First-principles data

Compound & Case & Method & Remark & Result \\
\hline
TiN(111) terminated by a full O overlayer where the next N plane would sit, with one H per three O & reaction C5H13O2Si* + H2O → C5H14O3Si + H* at a full inhibitor layer of trimethoxy(propyl)silane (bound by Si(nPr)(OMe)3 + H* → SiC5H13O2* + CH4O; 1.8 per nm²), 1.62 nm² cell, gas at 10 Pa & transition-state theory on rev-vdW-DF2//r²SCAN+rVV10 & r2SCAN+rVV10 missed its lab check on layers' densities and losses; other bonds change too; with estimated vibrations & log10 of the rate constant of the reaction from the adsorbed state in s⁻¹ (250 °C) -12.1 \\
amorphous HfO$_2$ bearing 6.7 fluorine atoms per square nanometer & reaction MoO2Cl2 → MoO2Cl* + Cl*, 1.19 nm² cell & r²SCAN+rVV10 & this method missed its lab check on barriers; one patch of a glass that a learned potential made; the slab has a lower form & transition-state energy (relative to the separated reactants) -0.19 eV \\
amorphous SiO2 with 4.1 OH per nm² & reaction O-[C3H9Si]* + Ta(NtBu)(NMe2)3 → O-Ta(NtBu)(NMe2)2* + [C3H9Si]NMe2 (Ta(NtBu)(NMe2)3 = (tert-butylimido)tris(dimethylamido)tantalum) at a full inhibitor layer of (dimethylamino)trimethylsilane (bound by SiMe3(NMe2) + H* → SiC3H9* + C2H7N; 2.8 per nm²), 1.45 nm² cell & optB88-vdW//r²SCAN+rVV10 & not checked against measurements; from a constrained structure, not a true saddle; one patch of a glass that a learned potential made; the slab has a lower form & transition-state energy (relative to the separated reactants) 1.63 eV; activation barrier (from the adsorbed state) 2.57 eV \\
clean (110) surface of tungsten & bis(ethylcyclopentadienyl)ruthenium adsorbed on a full inhibitor layer of aniline (bound by aniline → C6H6N* + ½ H2; 2.7 per nm²), less one molecule per cell,, 1.48 nm² cell, gas at 10 Pa & transition-state theory on r²SCAN+rVV10 & not checked against measurements; with estimated vibrations & log10 of the equilibrium fractional coverage by the intact molecule, ignoring reactions (250 °C) -4.5 \\
clean (0001) surface of ruthenium & reaction [C4H9S]* + HfCp2Me2 → Me* + [C4H9S]Hf(C5H5)2Me (HfCp2Me2 = bis(cyclopentadienyl)dimethylhafnium) at a full inhibitor layer of butanethiol (bound by BuSH → C4H9S* + ½ H2; 5.7 per nm²), less one molecule per cell,, 1.57 nm² cell & optB88-vdW//r²SCAN+rVV10 & not checked against measurements; a higher saddle may lie on the way; from a constrained structure, not a true saddle & transition-state energy (relative to the separated reactants) 2.33 eV; activation barrier (from the adsorbed state) 3.23 eV \\